- VCu2LiS4 [P-42m]: BLYP (remark: doubtful: the cell and its end members may not have kept one structure) enthalpy of mixing ΔH_mix from the P-43m end members Cu3VS4 and Li3VS4 -6.149 meV/atom